First-principles data

Crystal & Symmetry & Case & Functional & IP [eV] \\
\hline
Cu$_{2}$BiO$_{4}$(211) slab & I4$_{1}$/a, #88 & terminated by O over Cu, from the bulk band edges & hybrid DFT (HSE06) & 6.5 \\
FeTe(001) slab & Cmme, #67 & terminated by Te over 2 Fe, from the bulk band edges & hybrid DFT (HSE06) & 5.2 \\
C13H14Cl2N2Zn & P21/m & (001) surface, ending in 2 H over 2 H and H2Cl, from the bulk band edges & r²SCAN+rVV10 & 6.5 \\
Al$_{4}$Sc$_{2}$Sr$_{6}$O$_{15}$(001) slab & C2, #5 & terminated by a half layer of Sr over O, from the bulk band edges & hybrid DFT (HSE06) & 5.2 \\